Calculated properties

Task: estimate the r2SCAN+rVV10 result for a single Ru adatom on Cu(100) with In in a quarter of its top layer (remark: the added element's arrangement is assumed).
Answer: distance to the closest Cu atom at the transition state for the easiest surface hop 2.32 Å, adatom z coordinate at the saddle point of the easiest hop, with the clean surface's topmost atom at z = 0 1.38 Å, Bader charge at the saddle point of the lowest-barrier hop -0.07 e and magnitude of the Hirshfeld atomic spin population N↑ − N↓ of the adatom at the easiest hop's saddle point 2.40 Bohr magnetons